reaction RuCp2* → Ru(Cp)* + (Cp)* on Ru(0001) precovered with 7.5 CO per nm², 1.59 nm² cell by harmonic transition-state theory on optB88-vdW//rev-vdW-DF2 (remark: the same calculation in rev-vdW-DF2 missed its lab check on clean surfaces' barriers; any barrier to entering the layer is left out; DFT didn't follow the whole path; may be too fast, as any rise to the separated fragments isn't counted) → base-10 logarithm of the reaction probability per incident gas molecule at 300 °C, if not blocked by the layer -1.7
reaction IrCp(CO)2* → Ir(cyclo[CCHCHCHCH])(CO)2* + H* on Ir(111) precovered with 1.2 (Cp) per nm², 1.61 nm² cell by harmonic transition-state theory on optB88-vdW//rev-vdW-DF2 (remark: the same calculation in rev-vdW-DF2 missed its lab check on clean surfaces' barriers; may be too fast, as any rise to the separated fragments isn't counted) → base-10 logarithm of the reaction probability per incident gas molecule at 300 °C, if not blocked by the layer 0.0
NbBr5* dissociation to NbBr4* + Br* on the (10-12) face of Si-terminated NbSi2 carrying 6.5 CH3 per nm², 1.53 nm² cell by harmonic transition-state theory on rev-vdW-DF2 (remark: this method missed its lab check on clean surfaces' barriers; the barrier may be far too high, as the path may not begin at the reactant's lowest pose; the surface itself rearranges; the layer rearranges into a higher form than its reference, and a lower one may exist; may include a further rebuilding of the surface; any barrier to entering the layer is left out; only an estimate, as no saddle converged; may be too fast, as any rise to the separated fragments isn't counted) → base-10 logarithm of the reaction probability per incident gas molecule at 300 °C, if not blocked by the layer -6.1
the reaction Ni(acac)2* → Ni(acac)* + acac* on Ni/Si-terminated NiSi(111) precovered with 2.6 H per nm², 1.54 nm² cell, acac: acetylacetonate by harmonic transition-state theory on RPBE//rev-vdW-DF2 (remark: the layer rearranges into a higher form than its reference, and a lower one may exist; the path may rise further; only an estimate, as no saddle converged; may be too fast, as any rise to the separated fragments isn't counted; DFT didn't follow the whole path) → base-10 logarithm of the reaction probability per incident gas molecule at 300 °C, if not blocked by the layer -16.1
reaction MoCp2Cl2* → MoCpCl2* + (Cp)* on Mo(110) precovered with 9.1 NH per nm², 1.75 nm² cell by harmonic transition-state theory on r2SCAN+rVV10//rev-vdW-DF2 (remark: the same calculation in rev-vdW-DF2 missed its lab check on clean surfaces' barriers; the layer has a lower arrangement that the search missed; the layer rearranges into a higher form than its reference, and a lower one may exist; any barrier to entering the layer is left out; only an estimate, as no saddle converged; may be too fast, as any rise to the separated fragments isn't counted) → base-10 logarithm of the reaction probability per incident gas molecule at 300 °C, if not blocked by the layer 0.0
reaction Rh(acac)(cod)* → Rh(CH3C(O)CHC(CH2)O)(cod)* + H* on Rh(111) precovered with 10.2 Si per nm², 1.57 nm² cell, acac: acetylacetonate, cod: 1,5-cyclooctadiene by harmonic transition-state theory on RPBE//rev-vdW-DF2 (remark: may be too fast, as any rise to the separated fragments isn't counted) → log10 of the reactive sticking probability at 300 °C -5.7
reaction Si2H6* → SiH3SiH2* + H* on Si-terminated MnP-type RhSi(011) (axes b < a < c) precovered with 4.4 CH2CHCH2 per nm², 1.58 nm² cell by harmonic transition-state theory on optB88-vdW//rev-vdW-DF2 (remark: the same calculation in rev-vdW-DF2 missed its lab check on clean surfaces' barriers; the barrier may be too high, as the path starts above the reactants' lowest state; the layer rearranges into a higher form than its reference, and a lower one may exist; the saddle is mainly another motion than the bond's breaking) → base-10 logarithm of the reaction probability per incident gas molecule at 300 °C, if not blocked by the layer -10.5
hydrogen transfer to the surface (SiH4* → SiH3* + H*) on tetragonal WSi2(112) with Si termination and an initial Si adatom density of 7.2 nm⁻², 1.24 nm² cell by harmonic transition-state theory on RPBE//rev-vdW-DF2 → log10 of the reactive sticking probability at 300 °C -11.8